| formula | symmetry | method | result |
|---|---|---|---|
| chalcopyrite NaPN2 | I-42d | r2SCAN meta-GGA | largest longitudinal component of the piezoelectric stress tensor in any direction 0.91 C/m2; max. longitudinal piezo coefficient d 5.5 pC/N; max. piezo charge constant d (shear mode) 22.6 pC/N; absolute value of the hydrostatic piezoelectric charge coefficient 0.0 pC/N; piezoelectric voltage constant g33 maximized over crystal orientation 60.2 mV m/N; largest squared thickness coupling factor 3.4 % |
| Na2C2O4N8·3H2O | No. 5 | r2SCAN meta-GGA | largest longitudinal component of the piezoelectric stress tensor in any direction 0.12 C/m2; absolute value of the hydrostatic piezoelectric charge coefficient 0.4 pC/N; largest squared thickness coupling factor 0.5 %; maximum e31,f of a clamped film 0.18 C/m2; largest piezoelectric energy harvesting (PEH) figure of merit 0.81 GPa |
| P2S6Si | No. 146 | r2SCAN+rVV10 and r2SCAN | largest longitudinal component of the piezoelectric stress tensor in any direction 0.26 C/m2; max. longitudinal piezo coefficient d 3.8 pC/N; max. piezo charge constant d (shear mode) 7.4 pC/N; absolute value of the hydrostatic piezoelectric charge coefficient 0.7 pC/N; piezoelectric voltage constant g33 maximized over crystal orientation 38.4 mV m/N; largest squared thickness coupling factor 0.5 % |
| Gd11Y5O24 | C2 | r2SCAN and HSE06 | largest longitudinal component of the piezoelectric stress tensor in any direction 0.02 C/m2; max. longitudinal piezo coefficient d 0.1 pC/N; max. piezo charge constant d (shear mode) 0.1 pC/N; absolute value of the hydrostatic piezoelectric charge coefficient 0.1 pC/N; piezoelectric voltage constant g33 maximized over crystal orientation 0.8 mV m/N; largest squared thickness coupling factor 0.0 % |
| CaMg2Al2N4 | Cm | r2SCAN meta-GGA | largest longitudinal component of the piezoelectric stress tensor in any direction 1.23 C/m2; max. longitudinal piezo coefficient d 9.4 pC/N; max. piezo charge constant d (shear mode) 23.5 pC/N; absolute value of the hydrostatic piezoelectric charge coefficient 2.0 pC/N; piezoelectric voltage constant g33 maximized over crystal orientation 57.3 mV m/N; largest squared thickness coupling factor 4.1 % |
| As4Ba3P2Sr3 | No. 189 | r2SCAN+rVV10 and r2SCAN | largest longitudinal component of the piezoelectric stress tensor in any direction 0.06 C/m2; max. longitudinal piezo coefficient d 1.4 pC/N; max. piezo charge constant d (shear mode) 2.9 pC/N; absolute value of the hydrostatic piezoelectric charge coefficient 0.0 pC/N; piezoelectric voltage constant g33 maximized over crystal orientation 16.1 mV m/N; largest squared thickness coupling factor 0.1 % |
| AgCrS2 | No. 160 | r2SCAN and PBEsol+U | largest longitudinal component of the piezoelectric stress tensor in any direction 0.46 C/m2; max. longitudinal piezo coefficient d 6.2 pC/N; max. piezo charge constant d (shear mode) 12.4 pC/N; absolute value of the hydrostatic piezoelectric charge coefficient 1.2 pC/N; piezoelectric voltage constant g33 maximized over crystal orientation 35.2 mV m/N; largest squared thickness coupling factor 0.9 % |
| Co3O8Zn2 | No. 186 | r2SCAN+U and HSE06 | largest longitudinal component of the piezoelectric stress tensor in any direction 0.12 C/m2; max. longitudinal piezo coefficient d 0.4 pC/N; max. piezo charge constant d (shear mode) 0.9 pC/N; absolute value of the hydrostatic piezoelectric charge coefficient 0.8 pC/N; piezoelectric voltage constant g33 maximized over crystal orientation 5.3 mV m/N; largest squared thickness coupling factor 0.1 % |
| GeO8Ti3 | No. 21 | r2SCAN meta-GGA | largest longitudinal component of the piezoelectric stress tensor in any direction 0.31 C/m2; max. longitudinal piezo coefficient d 1.7 pC/N; max. piezo charge constant d (shear mode) 5.4 pC/N; absolute value of the hydrostatic piezoelectric charge coefficient 0.0 pC/N; piezoelectric voltage constant g33 maximized over crystal orientation 7.0 mV m/N; largest squared thickness coupling factor 0.2 % |
| SeZn | - | r2SCAN meta-GGA | largest longitudinal component of the piezoelectric stress tensor in any direction 0.00 C/m2; max. longitudinal piezo coefficient d 0.0 pC/N; max. piezo charge constant d (shear mode) 0.1 pC/N; absolute value of the hydrostatic piezoelectric charge coefficient 0.0 pC/N; piezoelectric voltage constant g33 maximized over crystal orientation 0.5 mV m/N; largest squared thickness coupling factor 0.0 % |
| langasite-type Ba3Ga3NbO14Si2 | - | r2SCAN meta-GGA | largest longitudinal component of the piezoelectric stress tensor in any direction 0.49 C/m2; max. longitudinal piezo coefficient d 5.8 pC/N; max. piezo charge constant d (shear mode) 11.7 pC/N; absolute value of the hydrostatic piezoelectric charge coefficient 0.0 pC/N; piezoelectric voltage constant g33 maximized over crystal orientation 51.6 mV m/N; largest squared thickness coupling factor 1.5 % |
| LaPSeSr | No. 160 | r2SCAN+rVV10 and r2SCAN | largest longitudinal component of the piezoelectric stress tensor in any direction 0.25 C/m2; max. longitudinal piezo coefficient d 2.3 pC/N; max. piezo charge constant d (shear mode) 4.7 pC/N; absolute value of the hydrostatic piezoelectric charge coefficient 0.2 pC/N; piezoelectric voltage constant g33 maximized over crystal orientation 14.2 mV m/N; largest squared thickness coupling factor 0.3 % |
| KSrAsO4·8H2O | No. 109 | r2SCAN meta-GGA | largest longitudinal component of the piezoelectric stress tensor in any direction 0.05 C/m2; max. longitudinal piezo coefficient d 0.8 pC/N; max. piezo charge constant d (shear mode) 0.4 pC/N; absolute value of the hydrostatic piezoelectric charge coefficient 1.3 pC/N; piezoelectric voltage constant g33 maximized over crystal orientation 17.1 mV m/N; largest squared thickness coupling factor 0.1 % |
| SnHPO3 | Cc | r2SCAN+rVV10 and r2SCAN | largest longitudinal component of the piezoelectric stress tensor in any direction 0.69 C/m2; max. longitudinal piezo coefficient d 25.3 pC/N; max. piezo charge constant d (shear mode) 22.5 pC/N; absolute value of the hydrostatic piezoelectric charge coefficient 30.0 pC/N; piezoelectric voltage constant g33 maximized over crystal orientation 241 mV m/N; largest squared thickness coupling factor 16.9 % |
| Cu4FeGe2S7 | C2 | r2SCAN and PBEsol+U | largest longitudinal component of the piezoelectric stress tensor in any direction 0.06 C/m2; max. longitudinal piezo coefficient d 0.5 pC/N; max. piezo charge constant d (shear mode) 0.8 pC/N; absolute value of the hydrostatic piezoelectric charge coefficient 0.5 pC/N; piezoelectric voltage constant g33 maximized over crystal orientation 3.8 mV m/N; largest squared thickness coupling factor 0.0 % |
| Ga5O7(OH) | P63mc | r2SCAN meta-GGA | largest longitudinal component of the piezoelectric stress tensor in any direction 0.42 C/m2; max. longitudinal piezo coefficient d 2.9 pC/N; max. piezo charge constant d (shear mode) 7.2 pC/N; absolute value of the hydrostatic piezoelectric charge coefficient 0.9 pC/N; piezoelectric voltage constant g33 maximized over crystal orientation 28.4 mV m/N; largest squared thickness coupling factor 0.6 % |